DFT results

Formula & Space group & System & Theory & Result \\
\hline
Li2ZnGaAlS5 & C222 & P on S's site & the study of a defect (r²SCAN+rVV10, against HSE06's band edges) & defect's formation energy in mid-gap, under the growth that favours it 1.22 eV \\
CuAlTeS & Pmc2_1, orthorhombic & H interstitial defect (H_{i}) & the study of a defect (r²SCAN, against HSE06's band edges) & defect's formation energy in mid-gap, under the growth that favours it 1.49 eV \\
delafossite CuScO2 & R-3m, rhombohedral & N at the O position (N_{O}) & the study of a defect (r²SCAN, against HSE06's band edges, with one trapped carrier's self-interaction removed) & defect's formation energy in mid-gap, under the growth that favours it 3.24 eV \\
YBiAsI3 & P3, trigonal & H interstitial defect (H_{i}) & the study of a defect (r²SCAN+rVV10, against HSE06's band edges) & defect's formation energy in mid-gap, under the growth that favours it 0.68 eV \\
CdInF3 & P4/nmm, tetragonal & Na at the Cd position (Na_{Cd}) & the study of a defect (r²SCAN+rVV10, against HSE06's band edges) & defect's formation energy in mid-gap, under the growth that favours it 0.10 eV \\
K2BaOTe & Imma, orthorhombic & I at the Te position (I_{Te}) & the study of a defect (r²SCAN, against HSE06's band edges) & defect's formation energy in mid-gap, under the growth that favours it -0.30 eV \\
Ga3As2P & Cmc2_1, orthorhombic & H interstitial defect (H_{i}) & the study of a defect (r²SCAN, against HSE06's band edges) & defect's formation energy in mid-gap, under the growth that favours it 2.19 eV \\
Ge2TeI2 & R-3m, rhombohedral & H interstitial defect (H_{i}) & the study of a defect (r²SCAN+rVV10, against HSE06's band edges) & defect's formation energy in mid-gap, under the growth that favours it 1.27 eV \\
delta-SrSiO3 & - & N at the O position (N_{O}) & the study of a defect (r²SCAN, against HSE06's band edges) & defect's formation energy in mid-gap, under the growth that favours it 1.45 eV \\
SbSi2As9Te3Se3 & R3 & interstitial H & the study of a defect (r²SCAN+rVV10, against HSE06's band edges) & defect's formation energy in mid-gap, under the growth that favours it 1.07 eV \\
Sr3LaAlNb4SiO14 & P2_1, monoclinic & H interstitial defect (H_{i}) & the study of a defect (r²SCAN, against HSE06's band edges) & defect's formation energy in mid-gap, under the growth that favours it 0.24 eV \\
ordered CuSiAsSe0.5S0.5 & Pm, monoclinic & H interstitial defect (H_{i}) & the study of a defect (r²SCAN, against HSE06's band edges) & defect's formation energy in mid-gap, under the growth that favours it 1.58 eV \\
Rb2MgCl4 & I4/mmm & interstitial H & the study of a defect (r²SCAN, against HSE06's band edges) & defect's formation energy in mid-gap, under the growth that favours it 2.23 eV; formation energy of interstitial H⁺ at the valence-band top -0.89 eV \\
Cd3BeO4 & Pmn2_1, orthorhombic & H interstitial defect (H_{i}) & the study of a defect (r²SCAN, against HSE06's band edges) & defect's formation energy in mid-gap, under the growth that favours it -0.42 eV \\
wurtzstannite Cu2CdGeS4 & - & H interstitial defect (H_{i}) & the study of a defect (r²SCAN, against HSE06's band edges) & defect's formation energy in mid-gap, under the growth that favours it 1.70 eV \\
MgZn2In3Al4SnSbN12 & P1 & N vacancy & the study of a defect (r²SCAN, against HSE06's band edges) & defect's formation energy in mid-gap, under the growth that favours it 1.41 eV \\
Ca3P2 & Ia-3, cubic & Na at the Ca position (Na_{Ca}) & the study of a defect (r²SCAN, against HSE06's band edges, with one trapped carrier's self-interaction removed) & defect's formation energy in mid-gap, under the growth that favours it 1.25 eV \\
SrLaAlHfO6 & R3, rhombohedral & Ag interstitial defect (Ag_{i}) & the study of a defect (r²SCAN, against HSE06's band edges) & defect's formation energy in mid-gap, under the growth that favours it 6.24 eV; mid-gap cost of interstitial Ag from its element 6.24 eV \\
RbScAl4CTeSe5 & Cm, monoclinic & B at the C position (B_{C}) & the study of a defect (r²SCAN+rVV10, against HSE06's band edges) & defect's formation energy in mid-gap, under the growth that favours it 0.78 eV \\
MgZnTeSe & R3m & interstitial H & the study of a defect (r²SCAN, against HSE06's band edges) & defect's formation energy in mid-gap, under the growth that favours it 1.74 eV \\
Ti3O3N2 & Cmcm, orthorhombic & Al at the Ti position (Al_{Ti}) & the study of a defect (r²SCAN, against HSE06's band edges) & defect's formation energy in mid-gap, under the growth that favours it 1.46 eV \\
defect chalcopyrite CdGa2S4 & - & Zn at the Ga position (Zn_{Ga}) & the study of a defect (r²SCAN+rVV10, against HSE06's band edges, with one trapped carrier's self-interaction removed) & defect's formation energy in mid-gap, under the growth that favours it 0.51 eV \\
HgBe7Te8 & F-43m, cubic & H interstitial defect (H_{i}) & the study of a defect (r²SCAN+rVV10, against HSE06's band edges) & defect's formation energy in mid-gap, under the growth that favours it 1.77 eV \\
Cu2ScGaO4 & P2/m, monoclinic & N at the O position (N_{O}) & the study of a defect (r²SCAN, against HSE06's band edges, with one trapped carrier's self-interaction removed) & defect's formation energy in mid-gap, under the growth that favours it 3.07 eV \\
Bi7As9O24 & P1, triclinic & Ge at the As position (Ge_{As}) & the study of a defect (r²SCAN+rVV10, against HSE06's band edges) & defect's formation energy in mid-gap, under the growth that favours it 0.79 eV \\
CsRbBeSiTe4 & C2 & Al on Si's site & the study of a defect (r²SCAN+rVV10, against HSE06's band edges, with one trapped carrier's self-interaction removed) & defect's formation energy in mid-gap, under the growth that favours it 0.26 eV \\
LiCu3HfTe4 & P-43m, cubic & H interstitial defect (H_{i}) & the study of a defect (r²SCAN, against HSE06's band edges) & defect's formation energy in mid-gap, under the growth that favours it 1.38 eV; formation energy of interstitial H⁺ at the valence-band top 1.12 eV \\
rocksaline MgWN2 & - & H interstitial defect (H_{i}) & the study of a defect (r²SCAN, against HSE06's band edges, with one trapped carrier's self-interaction removed) & defect's formation energy in mid-gap, under the growth that favours it 3.54 eV \\
Cd3ZnO4 & Pmn21 & F on O's site & the study of a defect (r²SCAN+rVV10, against HSE06's band edges) & defect's formation energy in mid-gap, under the growth that favours it -1.25 eV \\
ordered Ge0.25Si0.75O2 & P-4, tetragonal & N at the O position (N_{O}) & the study of a defect (r²SCAN, against HSE06's band edges) & defect's formation energy in mid-gap, under the growth that favours it 3.15 eV \\
ordered ZnSe0.25S0.75 & P-43m, cubic & Li at the Zn position (Li_{Zn}) & the study of a defect (r²SCAN+rVV10, against HSE06's band edges, with one trapped carrier's self-interaction removed) & defect's formation energy in mid-gap, under the growth that favours it -0.03 eV \\
Mg6PdTi5Br36 & P321 & Li on Mg's site & the study of a defect (r²SCAN+rVV10, against HSE06's band edges, with one trapped carrier's self-interaction removed) & defect's formation energy in mid-gap, under the growth that favours it 0.40 eV \\